r2SCAN+D3(BJ) run on PtInF6 in P-1, No. 2, neutral Vac_{F} (site 1 of 3), 32-atom cell, from the pure elements finished: defect formation enthalpy ΔHf = 2.7 eV
DFT-PBEsol run on In6P5Sb in P3m1, No. 156, neutral Vac_{In} (site 4 of 6), 36-atom cell (remark: doubtful: the moment doesn't fit the electron count, so bands are partly filled on this k-mesh) finished: net spin magnetisation per cell = 1.667 μB, largest atomic spin magnetic moment = 0.172 μB